DFT results

formula & system & functional & remark & E$_{form}$ (q = +1, most stable site) [eV] & energy of formation at the most favourable site (charge -1, only the hydride included at -1) [eV] \\
\hline
interstitial H in amorphous InGaZnO4 of low density (4.75 g/cm³) & 168-atom sample no. 3, Fermi level at the conduction band minimum, against ½H2 & r²SCAN & a learned potential made the glass; not checked against measurements & -1.16 & 0.32 \\